Calculated properties

1. Hf8O13 (space group R-3), +1.6% biaxial strain in the (10-10) plane: PET-MAD-S 1.6+D3(BJ) (machine-learned potential) volume 14.2 Å³ per atom
2. NaLiBi2O6 (space group #146): MACE-MPA-0 (machine-learned potential) volume 13.1 Å³ per atom
3. CoPdNi (space group #156), -3% biaxial strain parallel to (11-20): GGA-PBEsol lattice constant a 2.552 Å, lattice constant c 6.012 Å, density 10.66 g/cm³, mean distance to the nearest neighbour 2.412 Å, shortest distance from Co to its first shell of neighbours 2.351 Å, longest distance from Co to its first shell of neighbours 2.668 Å
4. NaAs (space group #123): HSE theoretical band gap 0.00 eV